When AgGeSiP₃ (Cm) is calculated with DFT-r2SCAN, the √⟨u²⟩ per Cartesian component for Ag at 298 K is 0.118 angstrom, the √⟨u²⟩ per Cartesian component for Ge at 298 K is 0.085 angstrom, the √⟨u²⟩ per Cartesian component for Si at 298 K is 0.084 angstrom and the √⟨u²⟩ per Cartesian component for P at 298 K is 0.089 angstrom.

We ran DFT-r2SCAN on Sc2Si3 (Fdd2) and found that its √⟨u²⟩ per Cartesian component for Sc at 298 K is 0.073 angstrom and its √⟨u²⟩ per Cartesian component for Si at 298 K is 0.081 angstrom.

We ran DFT-r2SCAN on Cu2In2Se3S (C2) and found that its √⟨u²⟩ per Cartesian component for Cu at 298 K is 0.136 angstrom, its √⟨u²⟩ per Cartesian component for In at 298 K is 0.110 angstrom, its √⟨u²⟩ per Cartesian component for Se at 298 K is 0.104 angstrom and its √⟨u²⟩ per Cartesian component for S at 298 K is 0.104 angstrom.

We ran DFT-r2SCAN on Al₅As₃Se₃ (Pmm2) and found that its √⟨u²⟩ per Cartesian component for Al at 298 K is 0.097 angstrom, its √⟨u²⟩ per Cartesian component for As at 298 K is 0.089 angstrom and its √⟨u²⟩ per Cartesian component for Se at 298 K is 0.104 angstrom.

We ran DFT-r2SCAN on BaLaZnNbO6 (P1) and found that its √⟨u²⟩ per Cartesian component for Ba at 298 K is 0.075 angstrom, its √⟨u²⟩ per Cartesian component for La at 298 K is 0.089 angstrom, its √⟨u²⟩ per Cartesian component for Zn at 298 K is 0.078 angstrom, its √⟨u²⟩ per Cartesian component for Nb at 298 K is 0.063 angstrom and its √⟨u²⟩ per Cartesian component for O at 298 K is 0.095 angstrom.

When RuAsO₄ (I4₁md) is calculated with DFT-r2SCAN, the √⟨u²⟩ per Cartesian component for Ru at 298 K is 0.046 angstrom, the √⟨u²⟩ per Cartesian component for As at 298 K is 0.055 angstrom and the √⟨u²⟩ per Cartesian component for O at 298 K is 0.069 angstrom.

We ran r2SCAN+rVV10 on Ga3AsTeSe2 (Cm) and found that its √⟨u²⟩ per Cartesian component for Ga at 298 K is 0.105 angstrom, its √⟨u²⟩ per Cartesian component for As at 298 K is 0.094 angstrom, its √⟨u²⟩ per Cartesian component for Te at 298 K is 0.103 angstrom and its √⟨u²⟩ per Cartesian component for Se at 298 K is 0.112 angstrom.

When ZnSnSbAs (R3m) is calculated with r2SCAN+rVV10, the √⟨u²⟩ per Cartesian component for Zn at 298 K is 0.124 angstrom, the √⟨u²⟩ per Cartesian component for Sn at 298 K is 0.116 angstrom, the √⟨u²⟩ per Cartesian component for Sb at 298 K is 0.113 angstrom and the √⟨u²⟩ per Cartesian component for As at 298 K is 0.110 angstrom.

When Ag2HgSiSeS3 (Cm) is calculated with DFT-r2SCAN, the √⟨u²⟩ per Cartesian component for Ag at 298 K is 0.219 angstrom, the √⟨u²⟩ per Cartesian component for Hg at 298 K is 0.185 angstrom, the √⟨u²⟩ per Cartesian component for Si at 298 K is 0.105 angstrom, the √⟨u²⟩ per Cartesian component for Se at 298 K is 0.148 angstrom and the √⟨u²⟩ per Cartesian component for S at 298 K is 0.136 angstrom.

We ran DFT-r2SCAN on Zn₃Se₂S (Cc) and found that its √⟨u²⟩ per Cartesian component for Zn at 298 K is 0.108 angstrom, its √⟨u²⟩ per Cartesian component for Se at 298 K is 0.093 angstrom and its √⟨u²⟩ per Cartesian component for S at 298 K is 0.092 angstrom.